Q: What does PBE give for B4N2AsP (space group R3m) ((1,1) superlattice)?
A: The density is 3.922 g cm⁻³, the mean distance to the closest neighbouring atom is 1.710 Å, the cell length a is 2.969 Å, the c lattice constant is 29.47 Å, the average distance from P to its 4 nearest neighbors is 1.896 Å and the average distance from As to its 4 nearest neighbors is 1.969 Å.

Task: estimate the SevenNet-0 (machine-learned potential) result for PdCo2Pt intermetallic (space group C2/m).
Answer: cell volume per atom 13.5 Å³/atom

Q: What does r2SCAN give for a two-dimensional crystal of ZrAsBr (bilayer, one layer rotated by 180°, As directly above Br) (remark: doubtful)?
A: The VBM depth below vacuum is 4.85 eV.

Task: estimate the SevenNet-l3i5 (machine-learned potential) result for HfTiN (space group Cmmm) (1 + 1 superlattice).
Answer: heat of formation -1.30 eV per atom

Task: estimate the MACE-MPA-0 (machine-learned potential) result for the yttrium tantalum niobium oxide Y2TaNbO8 (space group P2) ((1,1) superlattice).
Answer: heat of formation -3.35 eV per atom

Task: estimate the LDA result for a two-dimensional crystal of tungsten disulphide (WS2) (180°-twisted bilayer, S-on-S stacking).
Answer: theoretical energy gap 1.71 eV

Task: estimate the PET-OMat-S (machine-learned potential) result for PdPtGeSi (space group Pm) ((1,1) superlattice).
Answer: cell volume per atom 16.0 Å³/atom

Task: estimate the PBEsol result for the hafnium zirconium tungsten nitride HfZrW2N4 (space group P-6m2) ((1,1) superlattice).
Answer: cell volume per atom 10.9 Å³/atom